DFT (PBEsol) predicts that AlGaO6Zn3 (#160) (uniaxial [0001] strain of -3%) has an electron effective mass m* of 0.23 m0.
DFT (PBEsol) predicts that GeMnO6Sr2 (#164) (1.5 GPa) (remark: not the ground state; doubtful) has an electron effective mass m* of 1.75 m0.
DFT-LDA predicts that O9Si3Y2 (#193) (in the unit cell of La2Si3O9) has an electron effective mass m* of 0.58 m0.
GFN1-xTB (tight binding) gives 6H-CSi (#186) an electron effective mass m* of 0.60 m0. In the lab, CSi (P63mc) shows an electron mass of 0.61 m_e (6H).
MS2 predicts that AlAs2In2P (#8) (8 GPa) has an electron effective mass m* of 0.11 m0.
PBEsol+D3(BJ) gives B7InN8 (#35) an electron effective mass m* of 0.73 m0.
DFT-LDA predicts that C2SiZr (#156) (ε_biax = -1.6% in the (0001) plane) has an electron effective mass m* of 0.66 m0.
DFT (PBE) predicts that an ultrathin sheet of MoS2 (+3% uniaxial strain along the shortest lattice vector, other dimensions fixed) has an electron effective mass m* of 0.42 m0.
DFT (PBEsol) predicts that Cs2Pb2Cl3I3 (Pmm2) has an electron effective mass m* of 0.25 m0.
r²SCAN+D3(BJ) gives OsO4 (C2/c) an electron effective mass m* of 2.31 m0.
r2SCAN meta-GGA gives MgSe3Zn2 (#44) (uniaxial [001] strain of +1.5%) an electron effective mass m* of 0.16 m0.
DFT (PBEsol) gives GeO8SiTi2 (#12) (in the unit cell of Sn2GeSiO8) an electron effective mass m* of 0.55 m0.
DFT (PBEsol) predicts that Ce2HfO6 (#71) (uniaxial [100] strain of +3%) (remark: doubtful) has an electron effective mass m* of 5.90 m0.
DFT (PBE) predicts that an ultrathin sheet of HfS2 has an electron effective mass m* of 0.44 m0.
DFT-LDA predicts that Se (P3121) (remark: doubtful: the gap is so narrow that the bands may be inverted) has an electron effective mass m* of 0.05 m0.
DFT-LDA gives O6Pb2TiZr (#25) (remark: doubtful) an electron effective mass m* of 0.97 m0.
vdW-DF2 gives IMg2P (#160) an electron effective mass m* of 0.19 m0.
r2SCAN meta-GGA predicts that double perovskite Cs2AgInF6 (Fm-3m) has an electron effective mass m* of 0.45 m0.
GLLB-SC predicts that S5Se3Sn4 (#156) has an electron effective mass m* of 0.35 m0.
GLLB-SC predicts that cubic CsPbBr3 (Pm-3m) has an electron effective mass m* of 0.25 m0.
DFT-LDA gives Ge7Se8Sn (#8) (ε_biax = +0.8% in the (001) plane) an electron effective mass m* of 0.20 m0.
DFT (PBEsol) gives CdO5Zn4 (#8) (ε_biax = -0.8% in the (001) plane) (remark: doubtful: the gap is so narrow that the bands may be inverted) an electron effective mass m* of 0.06 m0.
PBEsol+U gives AlCu2GaO4 (#12) an electron effective mass m* of 0.46 m0.
DFT (PBEsol) gives Cd3Ge2N6Si (#12) (in the unit cell of Zn3SiGe2N6) (remark: doubtful) an electron effective mass m* of 0.71 m0.